DFT results

Crystal; Symmetry; System; Method; Result
tetragonal Ba2Pd3O4Br2; I4/mmm, #139; -; DFT-HSE06; "calculated Eg (direct) 0.25 eV; density 5.55 g/cm^3"
TlCrCl3; Cc; -; r²SCAN+U; total magnetic moment per atom 0.00 μB per atom
orthorhombic LiMnCrO4; Imma, #74; element: Li; r²SCAN+U; "binding energy averaged over all Li atoms in the crystal 4.91 eV per atom; mean deinsertion voltage from the starting composition to the Li-free host 4.91 V; Li-induced volumetric strain with respect to the empty framework 2.3 %; ΔE vs. competing phases (all Li extracted) 170 meV atom⁻¹; V_avg for complete Li removal 4.91 V"
tetragonal BeCrO2; P42/mmc, #131; -; r²SCAN+U; total magnetic moment per atom 0.00 μB per atom
cubic CsNaTa2O6; Fm-3m, #225; -; DFT-r2SCAN; "density 7.76 g/cm^3; energy relative to the most stable decomposition products 156 meV atom⁻¹; E_coh per atom 6.19 eV per atom"
cubic ordered Ta0.75Nb0.25C; Pm-3m, #221; -; DFT-r2SCAN; "density 12.74 g/cm^3; E_coh per atom 8.27 eV per atom; N(EF) 0.32 per eV per atom"
cubic W3Fe3C; Fd-3m, #227; -; DFT-r2SCAN; total magnetic moment per atom 1.09 μB per atom
cubic KLiS; P213, #198; -; DFT-r2SCAN; enthalpy of formation -1.36 eV per atom